compound; symmetry; case; method; remark; result
monoclinic HfO2; P21/c; Pb on Hf's site, charge -1, spin 1/2, about C1 symmetry, nucleus: O with 3 Hf at 2.08 to 2.21 Å and 1 Pb at 2.40 Å, 2.4 Å from the atom with the most spin; r2SCAN on HSE06 geometries; "this charge is never the stable one; in a test radical the isotropic part was over 25% off the all-electron value"; "isotropic part of the ¹⁷O hyperfine tensor -42.6 MHz; uniaxial hyperfine constant b of the oxygen-17 nucleus (A∥ = a + 2b) -8.52 MHz"
alpha-Al2O3; R-3c; Ca on Al's site next to a vacancy of O, charge +2, spin 1/2, about C1 symmetry, nucleus: O with 4 Al at 1.86 to 2.00 Å, 2.61 Å from the atom with the most spin; r2SCAN on HSE06 geometries; in a test radical the isotropic part was over 25% off the all-electron value; "isotropic part of the ¹⁷O hyperfine tensor -3.31 MHz; uniaxial hyperfine constant b of the oxygen-17 nucleus (A∥ = a + 2b) -6.11 MHz"
baddeleyite (zirconium(IV) oxide); -; Pt_Zr defect, charge -1, spin 1/2, about C1 symmetry, nucleus: O with 1 Pt at 1.98 Å and 2 Zr at 2.02 to 2.15 Å, 1.98 Å from the atom with the most spin; DD-PBE0 on HSE06 geometries; this charge is never the stable one; "isotropic part of the ¹⁷O hyperfine tensor -7.86 MHz; uniaxial hyperfine constant b of the oxygen-17 nucleus (A∥ = a + 2b) -2.16 MHz; ¹⁷O nuclear quadrupole coupling e²Qq/h -5.68 MHz; ∫(ρ↑ − ρ↓) dV over the atom's Voronoi cell 0.011 electrons"
cubic Y2O3; Ia-3; Ge on Y's site next to Zr on Y's site, charge +1, spin 1/2, on the Y site with 6 O at a mean 2.28 Å and the Y site with 6 O at a mean 2.28 Å, about C1 symmetry, nucleus: O with 1 Ge at 1.84 Å and 3 Y at 2.33 to 2.44 Å, 1.84 Å from the atom with the most spin; DD-PBE0 on HSE06 geometries; this charge is never the stable one; "isotropic part of the ¹⁷O hyperfine tensor -50.3 MHz; uniaxial hyperfine constant b of the oxygen-17 nucleus (A∥ = a + 2b) -13.8 MHz; ¹⁷O nuclear quadrupole coupling e²Qq/h -4.54 MHz; ∫(ρ↑ − ρ↓) dV over the atom's Voronoi cell 0.082 electrons"
rutile germanium(IV) oxide; P42/mnm, tetragonal; Cu_Ge defect, charge +1, spin 2, about C2v symmetry, nucleus: O with 3 Ge at 1.87 to 1.90 Å, 4.34 Å from the atom with the most spin, mean of 2 alike; r2SCAN on HSE06 geometries; "not a gapped ground state in this method; in a test radical the isotropic part was over 25% off the all-electron value"; "isotropic part of the ¹⁷O hyperfine tensor -2.39 MHz; uniaxial hyperfine constant b of the oxygen-17 nucleus (A∥ = a + 2b) -0.76 MHz"
α-quartz silicon(IV) oxide; P3221, trigonal; Cu_i–Ge_Si complex, charge 0, spin 1/2, about C1 symmetry, nucleus: O with 1 Si at 1.61 Å, 1 Cu at 1.93 Å and 1 Ge at 2.09 Å, 1.93 Å from the atom with the most spin; PBEsol on HSE06 geometries; this charge is never the stable one; "isotropic part of the ¹⁷O hyperfine tensor -162 MHz; uniaxial hyperfine constant b of the oxygen-17 nucleus (A∥ = a + 2b) -29.8 MHz; ¹⁷O nuclear quadrupole coupling e²Qq/h -2.88 MHz; ∫(ρ↑ − ρ↓) dV over the atom's Voronoi cell 0.187 electrons"
hafnium zirconate; Pc, monoclinic; O_i–W_Hf complex, polar orthorhombic phase, Hf and Zr in alternate (001) planes, charge -2, spin 1, about C1 symmetry, nucleus: O with 1 W at 2.08 Å, 2 Zr at 2.13 to 2.30 Å and 1 Hf at 2.24 Å, 2.08 Å from the atom with the most spin; HSE; -; "isotropic part of the ¹⁷O hyperfine tensor -0.27 MHz; uniaxial hyperfine constant b of the oxygen-17 nucleus (A∥ = a + 2b) 2.70 MHz; ¹⁷O nuclear quadrupole coupling e²Qq/h -2.71 MHz; η 0.41; ∫(ρ↑ − ρ↓) dV over the atom's Voronoi cell 0.062 electrons; site-projected net spin of p character (PAW sphere) 0.016 electrons"
hexagonal La2O3; P-3m1; Ge on La's site next to interstitial O, charge +2, spin 1/2, about C1 symmetry, nucleus: O with 4 La at 2.35 to 2.41 Å and 1 O at 2.57 Å, 2.57 Å from the atom with the most spin; DD-PBE0 on HSE06 geometries; -; "isotropic part of the ¹⁷O hyperfine tensor -7.24 MHz; uniaxial hyperfine constant b of the oxygen-17 nucleus (A∥ = a + 2b) -7.27 MHz; ∫(ρ↑ − ρ↓) dV over the atom's Voronoi cell 0.041 electrons"
beta-Ga2O3; C2/m; Al on Ga's site next to Zn on Ga's site, charge +1, spin 1, on the Ga site with 4 O at a mean 1.84 Å and the Ga site with 6 O at a mean 2.00 Å, about C1 symmetry, nucleus: O with 3 Ga at 1.86 to 2.01 Å, 2.41 Å from the atom with the most spin; PBEsol on HSE06 geometries; -; "isotropic part of the ¹⁷O hyperfine tensor -15.8 MHz; uniaxial hyperfine constant b of the oxygen-17 nucleus (A∥ = a + 2b) -19.0 MHz; ¹⁷O nuclear quadrupole coupling e²Qq/h 1.41 MHz; ∫(ρ↑ − ρ↓) dV over the atom's Voronoi cell 0.239 electrons"
rutile TiO2; P42/mnm; Tc on Ti's site, charge +1, spin 1, about C2 symmetry, nucleus: O with 1 Tc at 1.85 Å and 2 Ti at 2.08 Å, 1.85 Å from the atom with the most spin; HSE; -; "isotropic part of the ¹⁷O hyperfine tensor 0.38 MHz; uniaxial hyperfine constant b of the oxygen-17 nucleus (A∥ = a + 2b) -7.21 MHz; ¹⁷O nuclear quadrupole coupling e²Qq/h 2.64 MHz; η 0.87; ∫(ρ↑ − ρ↓) dV over the atom's Voronoi cell 0.061 electrons; site-projected net spin of p character (PAW sphere) 0.031 electrons"
MgO; Fm-3m; Na on Mg's site next to Ti on Mg's site, charge 0, spin 1/2, about Cs symmetry, nucleus: O with 4 Mg at 2.02 to 2.15 Å, 1 Ti at 2.05 Å and 1 Na at 2.23 Å, 2.05 Å from the atom with the most spin; r2SCAN on HSE06 geometries; in a test radical the isotropic part was over 25% off the all-electron value; "isotropic part of the ¹⁷O hyperfine tensor -1.78 MHz; uniaxial hyperfine constant b of the oxygen-17 nucleus (A∥ = a + 2b) -4.15 MHz"
hafnium(IV) silicate; I41/amd, tetragonal; La_Hf–La_Hf complex, charge -1, spin 1/2, about C2h symmetry, nucleus: O with 1 Si at 1.62 Å, 1 Hf at 2.11 Å and 1 La at 2.45 Å, 2.98 Å from the atom with the most spin, mean of 4 alike; PBEsol on HSE06 geometries; -; "isotropic part of the ¹⁷O hyperfine tensor -0.48 MHz; uniaxial hyperfine constant b of the oxygen-17 nucleus (A∥ = a + 2b) -2.05 MHz; ¹⁷O nuclear quadrupole coupling e²Qq/h -3.47 MHz; ∫(ρ↑ − ρ↓) dV over the atom's Voronoi cell 0.012 electrons"